Calculated properties

## bare Pt(111), one impact of a neutral 14.3 eV Xe atom, incident at 45° from the normal, on a line that passes 0.44 Å from Pt at the top and 1.89 Å from Pt at the top, slab at 0 K, at the moment of the greatest force on the projectile
PBEsol on r2SCAN geometries results
remark: not checked against measurements; one trajectory, not a mean
potential energy (relative to the slab at rest and the projectile far away): 6.24 eV